The point defect H_P in cubic ordered Ga₀.₇₅Al₀.₂₅P in P4̄3m (an ordered alloy) was studied in r²SCAN, where its shortest H–Al bond length, q = +2 equals 1.66 Å, its off-center distance of the H dopant, charge state +2 equals 0.61 Å, its shortest H–Ga bond length, q = 0 equals 1.80 Å, its off-center distance of the H dopant, charge state 0 equals 1.25 Å, its shortest H–Ga bond length, q = -1 equals 1.60 Å and its off-center distance of the H dopant, charge state -1 equals 1.22 Å.
The point defect H_P in tetragonal ordered In₀.₅Al₀.₅P in P4̄m2 was studied in HSE, where its shortest H–Al bond length, q = +2 equals 1.70 Å, its off-center distance of the H dopant, charge state +2 equals 0.76 Å, its shortest H–Al bond length, q = 0 equals 1.87 Å, its off-center distance of the H dopant, charge state 0 equals 1.29 Å, its shortest H–Al bond length, q = -1 equals 1.77 Å and its off-center distance of the H dopant, charge state -1 equals 1.19 Å.